Calculated properties

Within B2GP-PLYP-D3(BJ)//ωB97X-D3(BJ), the gas-phase ion-pair formation e⁻ + RhH(CO)4 → RhH(CO)3⁻ + CO⁺ + e⁻ (remark: not checked against measurements) is found to have a 0 K thermochemical threshold energy of 13.59 eV.
The reaction O(surface) + F2(g) → 2 F(surface) + 1/2 O2(g) on initially bare monoclinic HfO2(-111), after replacing 6.9 O per nm² by 2 F each (1.31 nm² cell) was studied in RPBE//r²SCAN+rVV10 (remark: not checked against measurements), where its integral reaction energy at this coverage, averaged from zero coverage equals -4.38 eV.
Within DD-PBE0, interstitial O in amorphous Ga-Zn-O with an Ga/Zn atomic ratio of 1/5 (at a site where it rests at charge 0 as a peroxide ion, with O bonded to Zn at 2.01 Å, Zn at 2.05 Å, Zn at 2.08 Å, and O bonded to Zn at 2.00 Å, Zn at 2.14 Å, Fermi level at the conduction band minimum, against ½O2) (remark: a learned potential made the glass; not checked against measurements, and a related check on crystals missed; a single hole may be bound too weakly; one site in one model; a lower form of another sort isn't counted) is found to have a charged-state formation energy (q = -1) of -0.22 eV.
the gas-phase dissociation YMe2(OH)⁻ → YMe(OH)⁻ + CH3 was studied in ωB97M-V//ωB97X-D3(BJ) (remark: not checked against measurements), where its 0 K dissociation energy equals 2.55 eV.
Within r²SCAN+rVV10, a single Mo adatom on clean MgO(100) is found to have a nearest O neighbor distance in the transition-state geometry of the most favorable hop of 2.97 Å, a Δz from the clean surface's topmost atom, at the saddle point of the hop with the lowest activation energy of 2.60 Å, a Bader partial charge at the lowest-barrier hop's transition state of -0.02 e and an absolute Hirshfeld spin moment of the adatom at the saddle point of the easiest hop of 5.51 Bohr magnetons.
an H at an O vacancy site in amorphous In Ga oxide with In and Ga in the atomic ratio 1:5 (EF = E_CBM, μ referenced to ½O2 and ½H2) was studied in DD-PBE0 (remark: a learned potential made the glass; not checked against measurements), where its formation energy spread (1σ) over sites at charge +1 equals 0.38 eV.
Au5Sn in R32 (r2SCAN structure) was studied in r²SCAN + SOC, where its a-axis ρ₀λ figure of merit in the constant-mean-free-path approximation equals 11.5 ×10⁻¹⁶ Ω m², its resistivity–mean free path product for transport along c, constant-λ approximation equals 16.0 ×10⁻¹⁶ Ω m² and its constant-mean-free-path ρλ (harmonic mean over the three principal axes) equals 12.7 ×10⁻¹⁶ Ω m².
a wurtzite-phase AlN (0001) layer between two grounded Ti-terminated TiN (111) contacts (12 cation planes thick, rock-salt TiN strained to fit the film, abrupt single-domain model, at the interface that the polarization points toward) was studied in r²SCAN+rVV10 (remark: not checked against measurements; the film reconstructed here), where its d(outermost film cations–first electrode plane) equals 2.26 Å, its out-of-plane buckling of the electrode's atomic layer adjacent to the film equals 0.00 Å, its electrode Bader charge (half nearest the interface) equals 4.60 e/nm², its avg. Bader charge, outermost film N equals -2.41 e and its maximum height of the film's N atoms above its outermost cation plane equals -0.63 Å.
Within PBEsol on rescaled r²SCAN geometries, the Mo_Cu-B_i pair in copper in Fm-3m (periodic simulation cell of 108 sites) (remark: not checked against measurements; the lone B has another site of nearly the same energy; only an order of magnitude, with no vibrational entropy) is found to have an equilibrium log₁₀[c_pair/(c1 c2)] in dilute solution at 100 °C (c1 and c2 for unpaired atoms, all concentrations per host atom) of 9.0 and an equilibrium log₁₀[c_pair/(c1 c2)] in dilute solution at 400 °C (c1 and c2 for unpaired atoms, all concentrations per host atom) of 5.4.
Within PBEsol, tetragonal (P42/nmc) ZrO2 with Mg on 3.12% of the cation sites and W on 3.12% of the cation sites (stress-free, one quasi-random Zr30MgWO64 cell) (remark: the same calculation in r2SCAN+rVV10 missed its lab check) is found to have a ⟨ε^S⟩, static relative permittivity of 52.4, a lowest principal low-frequency permittivity at constant strain, electronic plus ionic of 20.9, an intermediate principal low-frequency dielectric constant at constant strain, ionic plus electronic of 66.4 and a largest principal static dielectric constant at fixed strain of 70.0.
The reaction H(g) + H* → H2(g) (abstraction by a radical) at a surface Si atom that is rebonded to a step on H-covered Si(001)-2×1 with rebonded SB steps (periodic surface cell, 4.73 nm²) was studied in HSE06-D3(BJ)//r²SCAN+rVV10 with a CCSD(T) cluster correction (remark: not checked against measurements), where its reaction energy with both reactants and products at infinite separation equals -1.10 eV, its reaction energy ΔE, separated reactants → adsorbed products (before desorption) equals -1.13 eV and its ΔE_des of the gaseous product equals 0.03 eV.
A Zn atom (bonded to 4 O; 3.55 Å from the defect) at interstitial H (charge +1; as a hydroxyl; nearest metals Zn at 2.4 Å, Zn at 2.6 Å, Zn at 2.9 Å, In at 2.9 Å and In at 3.4 Å) in In-Ga-Zn oxide (amorphous, 1:1:2 metal atomic ratio) was studied in r²SCAN (remark: such values missed their lab check; a learned potential made the glass), where its ⁶⁷Zn quadrupole coupling C_Q (eQV_zz/h) equals 28.0 MHz and its EFG tensor asymmetry equals 0.27.
the loss of one H atom from adsorbed CH3C(CH)C(CH2)CH2 to the Ru(10-15) surface, leaving CH3C(C)C(CH2)CH2* and H* was studied in r²SCAN+rVV10//rev-vdW-DF2 (remark: the same calculation in rev-vdW-DF2 missed its lab check), where its activation barrier relative to the adsorbed reactant equals 0.11 eV.
Within PBEsol on HSE06 geometries, the model's 9 O atoms bonded to two Hf and two Zr in the amorphous Hf0.5Zr0.5O2 in a stack of amorphous Hf0.5Zr0.5O2 on an amorphous SiO2 substrate (remark: atoms' shifts narrowly missed their lab check; one small model of the interface) is found to have a mean initial-state O 1s binding energy shift relative to the average in the amorphous Hf0.5Zr0.5O2 interior of 0.29 eV, a lowest value of the initial-state O 1s core-level shift (CLS) with the mean line inside the a-Hf0.5Zr0.5O2 layer taken as zero of 0.01 eV and a maximum O 1s binding-energy shift in the initial-state approximation, referenced to the mean in the amorphous Hf0.5Zr0.5O2 interior of 0.51 eV.
Within LAK on r²SCAN geometries, the 96 O atoms in amorphous-phase InGaZnO4 (quenched sample no. 5, free of defects) (remark: such values missed their lab check; a learned potential made the glass) is found to have an average magnitude of the ¹⁷O quadrupole coupling constant C_Q over all O atoms of 3.32 MHz, a site-averaged magnitude of the ¹⁷O NMR quadrupolar coupling C_Q (43 sites with 3 metal atoms in the first coordination shell) of 4.41 MHz and a site-averaged magnitude of the ¹⁷O NMR quadrupolar coupling C_Q (53 sites with 4 metal atoms in the first coordination shell) of 2.43 MHz.
wurtzite Al0.75Sc0.25N alloyed with In at 4.17% of the cation sites (no applied stress, one SQS realization with cell contents Al34Sc12In2N48) was studied in HSE06 (remark: not checked against measurements), where its a equals 3.235 Å and its c lattice parameter equals 5.041 Å.